DFT results

zinc blende gallium phosphide, Nb at the Ga position, charge +1, spin 1/2, about D2d symmetry, nucleus: P with 4 Ga at 2.35 to 2.36 Å, 5.96 Å from the atom with the most spin, mean of 8 alike by HSE06 (remark: the isotropic part lacks core polarization) => isotropic ³¹P hyperfine coupling a 5.34 MHz, axial ³¹P hyperfine coupling b (A∥ = a + 2b) 0.84 MHz
TiCpCl adsorbed on Si/Ti-terminated C54-TiSi2(131) (axes a < b < c) by rev-vdW-DF2 => shortest bond from adsorbate Ti to surface Si 2.57 Å, shortest bond from adsorbate Ti to surface Ti 3.00 Å, shortest bond from adsorbate C to surface Ti 2.44 Å, shortest bond from adsorbate H to surface Ti 2.09 Å, shortest bond from adsorbate Cl to surface Ti 2.37 Å, longest Ti-C bond length within the adsorbate 2.39 Å
amorphous indium zinc oxide with an atomic In:Zn ratio of 5:1, O atom (of a hydroxyl; neighbours In at 2.28 Å (which has 6 O), In at 2.29 Å (6 O), In at 2.45 Å (6 O); H at 0.996 Å; 1.0 Å from the defect) at interstitial H (charge -1; as a hydroxyl; nearest metals In at 2.6 Å, In at 2.8 Å, In at 2.8 Å, In at 2.8 Å and In at 2.8 Å) by LAK ΔSCF on r2SCAN geometries (remark: a learned potential made the glass; it may ionize in a larger cell; metals trap two of the electrons, and in HSE06 such forms are almost never as stable as charge +1; includes a lasting rearrangement of the glass; without the cell's charged background, about 0.2 eV higher per unit of positive charge) => core-level O 1s binding-energy shift (relative to its element's mean in the defect-free film) 1.30 eV
HfO2 in Pca21, Al on Hf's site next to Al on Hf's site, charge -1, spin 1/2, about C1 symmetry, nucleus: O with 1 Al at 1.87 Å and 2 Hf at 2.15 to 2.26 Å, 2.85 Å from the atom with the most spin by PBEsol on HSE06 geometries (remark: this charge is never the stable one; the electron may be partly the host's own) => isotropic ¹⁷O hyperfine coupling a -4.92 MHz, axial ¹⁷O hyperfine coupling b (A∥ = a + 2b) -8.38 MHz, quadrupole coupling eQVzz/h of ¹⁷O 2.29 MHz, net spin on the atom (in its Voronoi cell) 0.052 electrons
amorphous indium zinc oxide with an atomic In:Zn ratio of 2:1, O atom (bonded to 2 In and 2 Zn; 3.37 Å from the defect) at an O vacancy holding two H (charge +2; as one H on metal and a hydroxyl; the missing O was bonded to 1 In and 2 Zn; nearest metals Zn at 1.7 Å, In at 2.1 Å, Zn at 2.5 Å, In at 3.4 Å and In at 3.5 Å) by r2SCAN (remark: not checked against measurements; a learned potential made the glass; without the cell's charged background, about 0.2 eV higher per unit of positive charge; with the core hole its sign may differ) => initial-state O 1s binding-energy shift (relative to its element's mean in the defect-free film) 0.53 eV, initial-state O 1s binding-energy shift (relative to the same atom without the defect) 0.30 eV
individual Na atom on the (110) surface of W by r2SCAN+rVV10 (remark: this method missed its lab check on metal adatoms) => adsorption energy from the free atom (negative if bound) -2.402 eV
MgZn3Se4 in P-43m, Na at the Mg position, ordered alloy by DD-RSH-CAM (remark: not converged with the cell's size; a lower state may be missing; a charge may not be stable; this method missed its lab check) => transition level above valence band (+1/0) 0.54 eV, transition level below conduction band (+1/0) 2.83 eV, transition level above valence band (0/-1) 0.56 eV, transition level below conduction band (0/-1) 2.81 eV
Ir(CH2CHCH2)3* dissociation to Ir(CH2CHCH2)2(CH2CHCH)* + H* on CO/Ir(211) with 7.7 CO species/nm², simulation cell of 1.82 nm² in the surface plane by harmonic transition-state theory on rev-vdW-DF2 (remark: this method missed its lab check on clean surfaces' barriers; may be too fast, as any rise to the separated fragments isn't counted) => log10 of the forward rate constant in s⁻¹ (200 °C) 6.4, log10 of the forward rate constant in s⁻¹ (300 °C) 7.5, log10 of the forward rate constant in s⁻¹ (400 °C) 8.3
Cu lattice diffusion in face-centred cubic Au by RPBE (remark: the same calculation in r2SCAN missed its lab check) => migration barrier of the pair of substitutional Cu and a vacancy on Au sites 0.49 eV
bixbyite indium oxide, Tc at the In position, In site with 6 O ligands, mean bond length 2.18 Å, net spin moment 2 μB when the charge is +2 and 3 μB when it is +1, metastable geometry at charge +2 by DD-r2SCAN (remark: the host also self-traps holes; from an extrapolated curve; such barriers missed their lab check, and real ones can be far lower) => classical capture barrier from the configuration-coordinate curves (hole capture at charge +1) 0.02 eV
aqueous hydrolysis of the Si-O bond of SiF2-O in the ring SiF2O(SiH2O) (a cluster model of strained SiO2), assisted by H3PO4, extra explicit waters: 3, etchant: 1 M, mechanism: associative, path: alternative to the lowest found by r2SCAN-D4/SMD//B3LYP-D4 (remark: this method missed its lab check; rough, as a constrained structure stands in for a saddle) => Gibbs energy barrier at 25 °C (largest rise from the reactants or any minimum reached first) 25.0 kJ/mol
rhodium (Rh) in Fm-3m, freestanding 2.96 nm thick membrane with (110) surface orientation, made, 22-monolayer film, J ∥ [001], 300 K by r2SCAN (remark: not checked against measurements; magnetic here, unlike the bulk, perhaps spuriously; functionals differ widely on its moments) => ballistic conductance per width (Fermi level shifted by -0.2 eV) 57.0 G₀/nm, ballistic conductance per width (Fermi level shifted by -0.1 eV) 58.5 G₀/nm, ballistic conductance per width (Fermi level shifted by +0.1 eV) 60.2 G₀/nm, ballistic conductance per width (Fermi level shifted by +0.2 eV) 61.7 G₀/nm
gas-phase protolysis TiCp(OH)Cl2 + H2O → TiCp(OH)2Cl + HCl by transition-state theory with Eckart tunneling on r2SCAN-D4//ωB97X-D3(BJ) (remark: the same calculation in ωB97M-V missed its lab check on rates) => log10 of the rate constant in cm³ molecule⁻¹ s⁻¹ (100 °C, high-pressure limit) -18.0, log10 of the rate constant in cm³ molecule⁻¹ s⁻¹ (200 °C, high-pressure limit) -17.3, log10 of the rate constant in cm³ molecule⁻¹ s⁻¹ (300 °C, high-pressure limit) -16.7, log10 of the rate constant in cm³ molecule⁻¹ s⁻¹ (400 °C, high-pressure limit) -16.4
vacant oxygen site near the boundary between the HfO2 overlayer and gallium-terminated GaAs(001), 5.7 Å into the amorphous HfO2 from interface 2, the lower cation-terminated (001) face of GaAs against HfO2, at a site bonded to 3 Hf, Fermi level at the VBM of GaAs, against O2 molecules by HISS (remark: one site in one model; not converged with the cell's size; not checked against measurements) => formation energy (charge +1) 3.91 eV
the reaction BH3* → BH2* + H* on Ru(10-15) precovered with 2.4 Me-amd per nm², 1.69 nm² cell, Me-amd: N,N'-dimethylacetamidinate by optB88-vdW//rev-vdW-DF2 (remark: not checked against measurements) => reaction energy (each species adsorbed separately) -0.21 eV
CH4 adsorbed on Ni-terminated δ-Ni2Si(100) (axes b < a < c) precovered with 7.6 CH3 per nm², simulation cell of 1.05 nm² in the surface plane by rev-vdW-DF2 (remark: this method missed its lab check on clean surfaces; the search may have missed a lower arrangement of the layer) => adsorption energy (negative if bound) -0.13 eV, change in adsorption energy from the clean surface (positive if weaker) 0.13 eV
clean Mo(110) surface, O atom (bonded to H and P; one of 2 alike) of intact adsorbed BuPO3H2, adsorbed at an areal density of 0.65/nm² by r2SCAN+rVV10 => bond length O-H 1.00 Å, bond length O-P 1.56 Å, height above the adsorbate-free surface's top heavy atom 3.3 Å
Ge(111), with one H on each top Ge atom, etch step (*Ge)GeH(OH)2 → *GeH + Ge(OH)2(g) (Ge(OH)2 leaving), 1.25 nm² cell by r2SCAN+rVV10 (remark: its k-points omit Γ, so the gap may be too wide) => lowest unoccupied level of the slab (after the step, with any gaseous product gone, relative to vacuum) -3.20 eV
β-Si3N4 in P63/m, Al on Si's site next to B on Si's site, charge -1, spin 1/2, about Cs symmetry, nucleus: N with 1 B at 1.59 Å and 2 Si at 1.73 Å, 2.58 Å from the atom with the most spin, mean of 2 alike by r2SCAN on HSE06 geometries => quadrupole coupling eQVzz/h of ¹⁴N -2.48 MHz, net spin on the atom (in its Voronoi cell) 0.033 electrons
clean GaN(10-10), ordered monolayer of the phosphonic acid C2H7O3P (R-PO(OH)2 → RPO3H* + H*, R = ethyl, H* on a surface anion), packing density 4.06 molecules/nm², 2 per supercell by BEEF-vdW on rev-vdW-DF2 geometries (remark: this kind of calculation missed its lab check; such changes were mostly too negative; protons moved, so the layer isn't quite the equation's product) => change in work function on coating (the step in the vacuum level, with no band bending) 0.60 eV
OH-terminated α-cristobalite SiO2(101) with 4.9 single Si-OH groups per nm², band of the symmetric O-H stretch of hydrogen-bonded OH2 bonded to La (one mode per cell) at the reacting site before the step La-O-H* + HfCl4 → La-O-HfCl3* + HCl (earlier: LaCp3 binds at O-H and loses Cp as CpH, then H2O replaces the grafted group's Cp with OH, releasing CpH (twice)), lateral cell size 1.6 nm² by PBEsol (remark: other bonds also changed, which the equation doesn't show) => mean length of the stretching bonds 0.987 Å
gaseous InCp2, name: bis(cyclopentadienyl)indium by ωB97M-V//ωB97X-D3(BJ) (remark: not checked against measurements) => adiabatic ionization energy (the cation is rearranged) 6.14 eV
ZnSe (F-43m) with Cl on 6.25% of the Se sites (1.4×10²¹ cm⁻³), periodic array of neutral dopants, at the undoped r2SCAN lattice, no spin-orbit coupling by TASK on r2SCAN geometries (remark: the same calculation in HSE06 missed its lab check; the sampled k-points may miss some valleys) => rise of the absorption edge (undoped host with as many electrons in jellium) 1.284 eV, optical effective mass (undoped host with as many electrons in jellium) 0.426 m_e, unscreened plasma energy (undoped host with as many electrons in jellium) 2.11 eV
distorted, bare (100) slab of cubic TaN, surface Ta atom (bonded to 5 N, and to F of the adsorbate; 0.5 Å below the adsorbate-free surface's top heavy atom) beside adsorbed atomic F, adsorbed at an areal density of 0.65/nm² by r2SCAN ΔSCF on r2SCAN+rVV10 geometries (remark: its lab check passed, but had no case like this; the thin slab distorts; the surface is metastable, as it has a lower form; the slab is probably too thin, so it may be 0.4 eV off) => core-level Ta 4f7/2 binding-energy shift (relative to the substrate's own line) 0.31 eV, initial-state part of the Ta 4f7/2 shift (relative to the substrate's own line) 0.12 eV, final-state (screening) part of the Ta 4f7/2 shift (relative to the substrate's own line) 0.19 eV